First-principles data

BaCuAs in P63/mmc, holes; r²SCAN + spin-orbit coupling (remark: The undoped crystal's own electrons and holes change the coefficient by 10 μV/K or more up to 10²⁰ per cm³ at 300 K, up to 10²⁰ at 600 K and up to 10²⁰ at 900 K, and the second set's often at heavier doping and lower temperature too. Those values, of which some even have their sign reversed, hang on the overlap, and on giving electrons and holes the same relaxation time. r2SCAN can close a real gap. HSE06 gives these bands a gap of 0.10 eV); Seebeck coefficient at 300 K (doping 1e+18 per cm³): -2 μV/K; Seebeck coefficient at 300 K (doping 1e+19 per cm³): 0 μV/K; Seebeck coefficient at 300 K (doping 1e+20 per cm³): 18 μV/K; Seebeck coefficient at 300 K (doping 1e+21 per cm³): 20 μV/K